Simulation summary

- amorphous indium gallium zinc oxide with an atomic ratio of In:Ga:Zn = 1:3:6, Ga atom (bonded to 4 O; to 5 O without the defect; 3.35 Å from the defect) at interstitial H (charge -1; as H on metal; nearest metals Zn at 1.7 Å, Zn at 1.7 Å, Ga at 2.9 Å, Zn at 3.1 Å and Ga at 3.4 Å): r²SCAN (remark: such values missed their lab check; a learned potential made the glass; usually not the lowest form at this charge; the sign means little, as η is near 1) ⁷¹Ga quadrupolar coupling constant C_Q -27.7 MHz, asymmetry ηQ of the quadrupole coupling tensor 0.95
- reaction Rh(acac)(cod)* → Rh(cod)* + acac* on Rh(111) precovered with 5.7 CO per nm², 1.57 nm² cell, acac: acetylacetonate, cod: 1,5-cyclooctadiene: harmonic transition-state theory on r²SCAN+rVV10//rev-vdW-DF2 (remark: the same calculation in rev-vdW-DF2 missed its lab check on clean surfaces' barriers; DFT didn't follow the whole path; the slab's lower magnetic state isn't used; may be too fast, as any rise to the separated fragments isn't counted) log10 of the forward rate coefficient in s⁻¹ at 200 °C 8.5, log10 of the forward rate coefficient in s⁻¹ at 300 °C 9.6, log10 of the forward rate coefficient in s⁻¹ at 400 °C 10.4, log10(reaction probability per collision from the gas) at 300 °C, site blocking by the layer ignored 0.0
- mono-H-terminated diamond(100)-(2×1) with one H per dimer atom, etch step (*C)2(*CH)CH + HF(g) → (*C)2CHF + *CH2 (HF breaking the C-C dimer bond), 1.01 nm² cell: r²SCAN+rVV10 zero-point contribution to the activation barrier measured from the adsorbed reactant -0.05 eV, zero-point energy difference, transition state minus isolated reactants -0.02 eV, zero-point vibrational energy (ZPVE) correction to the pre-reaction adsorption energy 0.03 eV, ZPE(product) − ZPE(separated reactants) 0.21 eV
- splitting of CH3OH* into CH3* + OH* on the mixed cobalt/silicon-terminated CoSi2(110) surface: harmonic transition-state theory on rev-vdW-DF2 (remark: this method missed its lab check on barriers) log10 of the forward rate coefficient in s⁻¹ at 200 °C 2.9, log10 of the forward rate coefficient in s⁻¹ at 300 °C 4.9, log10 of the forward rate coefficient in s⁻¹ at 400 °C 6.3, log10 of the reverse rate constant in s⁻¹ at 300 °C, per site at unit coverages -7.3, base-10 logarithm of the reactive sticking coefficient at 300 °C -6.0
- gaseous BMe(CH2SiMe3), name: methyl(trimethylsilylmethyl)boron: ωB97M-V//ωB97X-D3(BJ) (remark: not checked against measurements) adiabatic electron affinity 0.14 eV
- zinc-blende ZnSe [F-43m], Al on Zn's site next to interstitial H, charge 0, atom: Se with 1 Al at 2.44 Å and 3 Zn at 2.46 to 2.48 Å, 2.4 Å from the defect: HSE06 ΔSCF on r²SCAN geometries (remark: such values missed their lab check, which had only other elements) binding-energy shift of the Se 3d photoemission peak from its position in the defect-free material 0.09 eV
- rutile titanium(IV) oxide, Tc substitutional on Ti (Tc_Ti), charge -2, spin 3/2, about Cs symmetry, nucleus: Ti with 6 O at 2.00 to 2.03 Å, 3.58 Å from the atom with the most spin: PBEsol on HSE06 geometries (remark: not checked against measurements; this charge is never the stable one) CQ(⁴⁷Ti) 10.4 MHz
- SiF2I2 adsorbed on the NiSi (010) facet terminated by nickel and silicon (b axis shortest, c axis longest): RPBE//rev-vdW-DF2 (remark: the same calculation in rev-vdW-DF2 missed its lab check) E_ads (negative if bound) 0.38 eV, E_f (vs. HF(g), SiH4(g), HI(g), H2(g)) -2.99 eV
- cubic titanium(IV) carbide [Fm-3m], cleavage fracture on (211) planes, a cut that shares one atomic plane's atoms between the two sides, with C outermost on one side and Ti on the other: r²SCAN (remark: this cut was chosen for its relaxed work, and a flat one may break fewer bonds) bonds cut per unit area of the cleavage plane 34.9 per nm²
- indium zinc oxide (amorphous, 1 In per 3 Zn), O atom (bonded to 2 In and 2 Zn; 2.83 Å from the defect) at interstitial H (charge -1; as H on metal; nearest metals Zn at 1.6 Å, Zn at 1.7 Å, Zn at 2.7 Å, In at 2.9 Å and Zn at 3.2 Å): HSE06 on r²SCAN geometries (remark: such values missed their lab check; a learned potential made the glass; usually not the lowest form at this charge; includes a lasting rearrangement of the glass) ¹⁷O QCC (C_Q) 4.40 MHz
- AlN (wurtzite), Mg content 25% and V content 12.5% of cation sites, stress-free, one quasi-random Al30Mg12V6N48 cell, uniform polarization reversal through the layered hexagonal structure: r²SCAN (remark: not checked against measurements) polarization switching barrier 88.0 meV per formula unit, energy difference between the reversed and initial states at fixed dopant positions -1.1 meV per formula unit, Ps along c (ΔP/2) 127.8 μC/cm2
- [Co(C4H3O6)(H2O)3](aq), octahedral, singlet, ligand bound by 1 alcohol O and 2 carboxyl O, protonated at alcohol O; ligand, in any protonation state: L-tartrate: ωB97M-V/SMD//B3LYP-D4 with no outer waters energy of the highest occupied molecular orbital -9.546 eV, LUMO eigenvalue (state may have diffuse character) -0.037 eV, implicit-solvent free energy of solvation -248.2 kJ mol⁻¹, dipole moment μ 21.65 D
- initially bare monoclinic HfO2(-111), after adding 10.7 HF per nm², one impact of a neutral 25 eV Ar atom, incident along the normal, aimed at a point 0.1 Å from the highest Hf atom, on a line that passes 1.08 Å from F 1.5 Å above the top and 1.79 Å from F 0.9 Å above the top, slab at 0 K: r²SCAN molecular dynamics (remark: the total energy wasn't well conserved; one trajectory, not a mean) peak recoil kinetic energy of any single O atom in the slab 1.47 eV, peak recoil kinetic energy of any single Hf atom in the slab 4.75 eV, peak recoil kinetic energy of any single F atom in the slab 9.08 eV, peak recoil kinetic energy of any single H atom in the slab 0.55 eV
- unfunctionalized NiAl(110), ordered monolayer of the amine C10H6F17N (R-NH2 → RNH2*, R = 1H,1H,2H,2H-perfluorodecyl), 3.46 molecules per nm², 2 per cell: rev-vdW-DF2 gauche defect count of the molecular tails 0 per cell, average number of bonds anchoring the adsorbate to the surface 1 per molecule, average length of the bonds between the molecule's nitrogen and surface aluminum 2.15 angstrom
- indium zinc oxide (amorphous, 1 In per 2 Zn), O atom (bonded to 1 In and 3 Zn; 3.66 Å from the defect) at an O vacancy (charge +2; the missing O was bonded to 2 In and 2 Zn; nearest metals In at 2.4 Å, Zn at 2.5 Å, Zn at 2.7 Å, In at 2.8 Å and Zn at 2.9 Å): r²SCAN (remark: not checked against measurements; a learned potential made the glass; includes a lasting rearrangement of the glass; without the cell's charged background, about 0.2 eV higher per unit of positive charge; with the core hole its sign may differ) O 1s BE shift (initial state only) vs. mean O BE of the defect-free film -0.01 eV, ΔEB(O 1s, initial state) with respect to the same site in the defect-free cell -0.19 eV
- OH-terminated α-cristobalite SiO2(101) with 4.9 OH nm⁻² as single silanols, reaction O-Sn(iPr)(NMe2)2* + NH3 → O-Sn(iPr)(NH2)(NMe2)* + HNMe2 (co-reactant's ligand exchange; following O-H* + Sn(iPr)(NMe2)3 → O-Sn(iPr)(NMe2)2* + HNMe2; the grafted Sn is bonded to one O of the surface), 1.63 nm² cell: HSE06-D3(BJ)//r²SCAN+rVV10 (remark: the saddle covers only part of the step) calculated transition-state bandgap of the thin slab with surface states included 3.83 eV
- bare Re(0001), reaction Ti(NMe2)4 → Ti(NMe2)3* + NMe2* (dissociative adsorption), 1.05 nm² cell: transition-state theory on rev-vdW-DF2//r²SCAN+rVV10 (remark: r2SCAN+rVV10 missed its lab check on barriers) log10 of the rate constant in s⁻¹ from the adsorbed state at 100 °C 2.8, log10 of the rate constant in s⁻¹ from the adsorbed state at 200 °C 5.0, log10 of the rate constant in s⁻¹ from the adsorbed state at 300 °C 6.4, log10 of the rate constant in s⁻¹ from the adsorbed state at 400 °C 7.4
- thermally activated (plasma-free) ALD of Mo5Si3 on Mo5Si3(110) with Si termination, half-cycles in the order MoO2Br2, SiH3N(CH3)2, doses: 10 Pa for 2 s then 100 Pa for 10 s, with 5 s purges: a mean-field microkinetic model on RPBE//rev-vdW-DF2 (worse than guessing on published processes) (remark: this model missed its lab check; some by-products' volatility is assumed; saturation is unsure, as dense layers rebuild the surface; no growth of Mo5Si3, with solid SiO2 favoured; that may be false, as this functional puts deposition too far uphill) net Mo GPC at 400 °C 0.021 atoms/nm², net Si GPC at 400 °C 0.042 atoms/nm²
- MoSe2 (5 layers) in stacking configuration AbA→BcB→CaC→AbA→CaC, sites lettered from the bottom, anions in capitals: rev-vdW-DF2 (remark: not checked against measurements; sensitive to the choice of valence shells) vertical distance between the adjacent surface atomic planes of layers 1 and 2, counted from the bottom 3.154 angstrom, vertical distance between the adjacent surface atomic planes of layers 2 and 3, counted from the bottom 3.154 angstrom, vertical distance between the adjacent surface atomic planes of layers 3 and 4, counted from the bottom 3.154 angstrom, vertical distance between the adjacent surface atomic planes of layers 4 and 5, counted from the bottom 3.153 angstrom
- MeCpH adsorbed on Si-terminated HfSi(210) (axes b < c < a), MeCpH: 1-methylcyclopentadiene: optB88-vdW//rev-vdW-DF2 (remark: the same calculation in rev-vdW-DF2 missed its lab check) E_ads (negative if bound) -1.22 eV, E_f (vs. CH4(g), H2(g)) 5.23 eV
- complex of one nitrogen vacancy and 2 fluorine atoms near the interface of Si3N4 on the polar surfaces of GaN, 1.4 Å into the GaN from interface 1, the Ga face, (0001), of GaN against Si3N4: HISS (remark: one site in one model; a lower state of another sort isn't counted; the defect moves or rebonds away from this site; not checked against measurements) Eb relative to 2 free F atoms (positive if bound), at fixed charge q = -1 9.12 eV, binding energy w.r.t. 2 gas-phase F atoms (positive when bound), Fermi level at the conduction band edge of GaN 9.12 eV
- orthorhombic rhodium monosilicide [Pnma], vacancy-mediated migration of Ti, on Rh's site, paired with a vacancy of Rh, axes b < a < c: r²SCAN (remark: not checked against measurements) Eb(solute–vacancy), with Eb > 0 for attraction 0.31 eV
- TiN(111)–orthorhombic Hf0.5Zr0.5O2–TiN(111) sandwich structure with its oxygen content raised by 5.6 atoms/nm², O atom (bonded to 2 Hf at 2.01 to 2.63 Å, 1 Zr at 2.13 Å and 1 La at 2.26 Å; bonded to the added La; 4.0 Å into the orthorhombic Hf0.5Zr0.5O2 from the electrode's outer plane that the polarization points away from) at La on Zr's site (2.9 Å into the orthorhombic Hf0.5Zr0.5O2 from the electrode's outer plane that the polarization points away from) in a stack: r²SCAN ΔSCF (remark: atoms' shifts narrowly missed their lab check; one small model of the interface; the oxide has a head-to-head domain wall) O 1s chemical shift relative to the same atom in the absence of the defect -0.32 eV
- Cu-for-Al substitution at the coincidence-type interphase boundary between (110)-oriented RuAl and (0001)-oriented Ti, one solute atom per 1.26 nm², matched at 10:18 surface cells, rotated by 5.3°, Ti strained by -2.2% and -4.2%: GGA-PBEsol (remark: not checked against measurements; an idealized interface, with no sites tried inside the Ti; a lower structure may exist; a lower, rearranged form isn't counted) solute binding energy at the most stable site relative to a substitutional site in bulk RuAl, negative if bound -0.58 eV